Computed values

We ran rev-vdW-DF2 on VOCl3 [P42/mnm] (at 1.5 GPa) and found that its atomic volume is 19 Å3/atom. When PbSrZr2O6 [Fm-3m] is calculated with SevenNet-0 (machine-learned potential) (remark: without LO-TO splitting), the highest-frequency Γ mode without LO–TO splitting is 811 cm-1. When chalcopyrite AgGaS2 [I-42d] is calculated with GGA-PBE, the lowest zone-center optical phonon frequency (negative if imaginary) is 34.93 cm-1. We ran PET-MAD-S 1.6 (machine-learned potential) on monoclinic ordered NbAs0.125P0.875 [C2, no. 5] (remark: without LO-TO splitting) and found that its highest-frequency Γ mode without LO–TO splitting is 368 cm-1. When hexagonal HfMn [P-6m2, no. 187] is calculated with MACE-MPA-0 (machine-learned potential) (remark: not the ground state; doubtful: it relaxed to a cell whose proportions differ from the given one's by over 8%), the heat of formation is 0.2 eV/atom. We ran DFT-LDA on monoclinic CoNi3GeSi3 [Pm, no. 6] (+2.4% biaxial strain in the (001) plane) and found that its theoretical energy gap is 0.0 eV. When InAlN2 [Pna21] is calculated with GGA-PBE, the harmonic mean of the directional hole effective masses is 0.478 mₑ. When trigonal Ga3NPAs [P3m1, no. 156] is calculated with SevenNet-l3i5 (machine-learned potential), the second-order elastic constant C44 is 29.97 GPa, the Poisson's ratio (Voigt–Reuss–Hill average) is 0.319, the calculated Vickers hardness (empirical relation) is 4.727 GPa, the longitudinal wave velocity of the polycrystalline aggregate is 4.901 km s⁻¹, the polycrystalline transverse sound velocity is 2.526 km s⁻¹ and the Debye temperature from elastic constants is 318.0 K. When tetragonal ordered CsCl0.8I0.2 [P4/mmm, no. 123] is calculated with GGA-PBE, the incompressibility is 9 GPa. We ran GGA-PBEsol on Y2Ni12As7 [P-6] (+2% biaxial strain in the (0001) plane) and found that its average DOS within approximately ±0.4 eV of the Fermi level is 0.635 states/eV per atom. We ran r2SCAN meta-GGA on monoclinic La4Y2O9 [C2/m, no. 12] (+1.6% biaxial strain in the (001) plane, other dimensions held) and found that its theoretical smallest direct gap is 4.385 eV. When rhombohedral La2AlGaO6 [R-3, no. 148] (at 15 GPa) is calculated with GGA-PBE, the a-axis length is 5.371 Å, the lattice constant c is 13.00 Å, the calculated density is 7.219 g/cm3, the mean nearest-neighbour distance is 1.989 Å, the shortest Ga–neighbor distance in the first coordination shell is 1.948 Å and the maximum first-shell bond length around gallium is 1.948 Å. We ran GGA-PBEsol on orthorhombic ordered Zr0.25Hf0.75Si [Pmm2, no. 25] (on the lattice of ZrTi3Si4) and found that its mean nearest-neighbour distance is 2.616 Å and its average Hf-site bond length (first coordination sphere) is 2.790 Å. We ran PET-OMat-S (machine-learned potential) on cubic Ti2CrPt [Fm-3m, no. 225] (on the lattice of Ti2MoPt) and found that its longitudinal wave velocity of the polycrystalline aggregate is 4.983 km s⁻¹, its polycrystalline transverse sound velocity is 2.646 km s⁻¹ and its Debye temperature from elastic constants is 352.8 K. We ran PW91 on trigonal CuAlO2 [P3m1, no. 156] (remark: doubtful: it includes the strain energy of another functional's geometry) and found that its heat of formation is -1.8 eV/atom. We ran PET-OMat-S (machine-learned potential) on tetragonal Sr2MnCoO6 [P4/mmm, no. 123] and found that its incompressibility is 122 GPa.